Crystal; System; Functional; Remark; Result
Pd substituting for one Ni atom in the outermost layer of the ferromagnetic Ni(100) surface; -; BEEF-vdW on rescaled rev-vdW-DF2 geometries; the same calculation in rev-vdW-DF2 missed its lab check on pure metals; "Pd_Ni defect formation energy (μ_Pd from solid Pd, μ_Ni from ferromagnetic bulk Ni) -0.34 eV; segregation energy relative to the equivalent site 5.2 Å below the surface (negative if this site is favored) -0.61 eV"
Sc placed in a single Ti vacancy 1.3 Å below the γ-TiAl(110) surface with Al termination; indices of the four-atom cell; BEEF-vdW on rescaled rev-vdW-DF2 geometries; the same calculation in rev-vdW-DF2 missed its lab check on pure metals; "E_sub (Sc replacing Ti, solid Sc and Ti as references) 0.07 eV; segregation energy relative to the equivalent site 4.2 Å below the surface (negative if this site is favored) -0.18 eV"
substitutional Pt on the Ni site in amorphous Ni60Nb40; mean over sites; r2SCAN meta-GGA; "not checked against measurements; a learned potential made the glass; only 2 sites gave a value"; substitutional formation energy referenced to bulk Pt and bulk Ni -0.62 eV
Ag_Ti in Ti5Si3(0001) (Si/Ti-terminated, site depth 0.2 Å); -; rev-vdW-DF2; this method missed its lab check on pure metals; E_sub (Ag replacing Ti, solid Ag and Ti as references) 0.54 eV
Al-terminated NiAl(100) with one Ni atom 1.4 Å below the surface replaced by Zn; -; BEEF-vdW on rescaled rev-vdW-DF2 geometries; "the same calculation in rev-vdW-DF2 missed its lab check on pure metals; the clean slab may be magnetic"; Zn_Ni defect formation energy (μ_Zn from solid Zn, μ_Ni from ferromagnetic bulk Ni) 1.56 eV
Sc in place of one Si atom 0.5 Å below the Si-terminated tetragonal MoSi2(112) surface; Sc relaxes off the site; r²SCAN+rVV10 on rescaled rev-vdW-DF2 geometries; the same calculation in rev-vdW-DF2 missed its lab check on pure metals; "E_sub (Sc replacing Si, solid Sc and Si as references) -0.98 eV; segregation energy relative to the equivalent site 4.4 Å below the surface (negative if this site is favored) -1.88 eV"
Ir_Rh in RhAl(110) (Al/Rh-terminated, site depth 2.3 Å); -; BEEF-vdW on rescaled rev-vdW-DF2 geometries; the same calculation in rev-vdW-DF2 missed its lab check on pure metals; E_sub (Ir replacing Rh, solid Ir and Rh as references) 0.29 eV
Si/Ti-terminated (131) surface of C54-type TiSi2 containing one Sb-on-Ti point defect 0.6 Å deep; axes a < b < c, Sb relaxes off the site; r²SCAN+rVV10 on rescaled rev-vdW-DF2 geometries; the same calculation in rev-vdW-DF2 missed its lab check on pure metals; "formation energy of substitutional Sb at the Ti site relative to SbH3(g) − 3/2 H2(g) and Ti(s) 0.91 eV; segregation energy relative to the equivalent site 4.6 Å below the surface (negative if this site is favored) -2.66 eV"
H in place of one Ti atom 2.2 Å below the TiN(100) surface; H sits at the side of the vacancy, whose formation is included; BEEF-vdW on rescaled rev-vdW-DF2 geometries; the same calculation in rev-vdW-DF2 missed its lab check on pure metals; E_f(H_Ti) with μ_H = ½ E(H2, g) and μ_Ti from bulk Ti 3.04 eV
substitutional Nb on the Ta site in amorphous TaC; mean over sites; PBEsol on r²SCAN geometries; "not checked against measurements; a learned potential made the glass"; substitutional formation energy referenced to bulk Nb and bulk Ta -0.05 eV
one I atom filling a single Ni vacancy 5.0 Å beneath the Ni/Si-terminated (010) facet of NiSi; axes b < a < c; BEEF-vdW on rescaled rev-vdW-DF2 geometries; "the same calculation in rev-vdW-DF2 missed its lab check on pure metals; metastable, as a structure with a displaced host atom lies lower"; E_sub (I from HI(g) − ½ H2(g), Ni to FM bulk Ni) 6.26 eV
substitutional Rh at the Si site 4.2 Å below the Ru/Si-terminated CsCl-type RuSi(110) surface; -; rev-vdW-DF2; this method missed its lab check on pure metals; E_sub (Rh replacing Si, solid Rh and Si as references) 2.16 eV